First-principles data

formula & space group & theory & average volume per atom [Å³/atom] \\
\hline
intermetallic MgTiZn & P4/nmm & r2SCAN & 17.7 \\
cerium neodymium nitride (Ce₅NdN₆) & C2/m & r2SCAN & 16.5 \\